Computed values

At the PET-MAD-S 1.6 (machine-learned potential) level, tetragonal Ta<sub>5</sub>Ir<sub>4</sub>Pd [P4/mmm, tetragonal] shows a shear modulus (Hill average) of 87.80 GPa, a Young's modulus (Hill average) of 232.7 GPa, an elastic constant C11 of 388.3 GPa, an elastic constant C12 of 141.5 GPa, an elastic constant C13 of 133.6 GPa and an elastic constant C33 of 400.9 GPa. At the DFT-PBEsol level, rhombohedral Co<sub>5</sub>Pt<sub>2</sub>Pd [R3m, rhombohedral] (spins alternating (11-20) planes) shows a density of states within about 0.4 eV of the Fermi level of 1.921 states/eV per atom and a largest spin moment on one atom of 1.531 μB. According to DFT (LDA), tetragonal VNi [P4/mmm, tetragonal] (+1% uniaxial strain along [001], other dimensions held) has a density of states within about 0.2 eV of the Fermi level of 0.929 states/eV per atom and a mean Fermi velocity of 3.633 10⁵ m/s. According to PET-OMat-S (machine-learned potential), trigonal Fe<sub>9</sub>Al<sub>2</sub>Zn [P-3m1, trigonal] has a bulk modulus of 130 GPa. According to DFT (LDA), tetragonal CFN [I4mm, tetragonal] (remark: doubtful: the pseudopotential, basis or grid may have caused an error) has a theoretical smallest direct gap of 6.692 eV. At the DFT-r2SCAN level, orthorhombic LuFeGe<sub>2</sub> [Cmcm, orthorhombic] (on the lattice of YFeGe2) shows a density of states within about 0.2 eV of the Fermi level of 0.807 states/eV per atom. According to SevenNet-l3i5 (machine-learned potential), tetragonal In<sub>2</sub>SiO [I-42d, tetragonal] has a volume of 22.8 Å³/atom. At the DFT-PBEsol level, orthorhombic Ru<sub>3</sub>CoPt<sub>2</sub>Ni<sub>2</sub> [Pmmm, orthorhombic] shows a volume of 12.7 Å³/atom. At the DFT-HSE06 level, La4Zn4Mg3In [Pm] shows a theoretical band gap of 0.00 eV. At the HSEsol level, orthorhombic La<sub>4</sub>RuNi<sub>3</sub> [Pmm2, orthorhombic] (remark: doubtful: it relaxed to a cell whose proportions differ from the given one's by over 8%) shows a volume of 21.9 Å³/atom. According to optB86b-vdW, orthorhombic ordered Hf<sub>0.5</sub>Zr<sub>0.5</sub>V<sub>3</sub>Ge<sub>2</sub> [Amm2, orthorhombic] (remark: doubtful: it includes the strain energy of another functional's geometry) has an energy of formation of -0.46 eV/atom. At the HSE06+D3 level, C3H3BrN2O3 [P21/m] shows a theoretical smallest direct gap of 4.313 eV.